Calculated properties

1. rhombohedral Ca2PI in R-3m: HSE06 theoretical least direct gap 2.68 eV, theoretical band gap with spin-orbit coupling 2.31 eV
2. trigonal Pt2Cu in P-3m1: r2SCAN density 17.70 g/cm³, energy above competing phases 33 meV/atom, cohesive energy 5.19 eV/atom, states at Fermi level 0.98 per eV per atom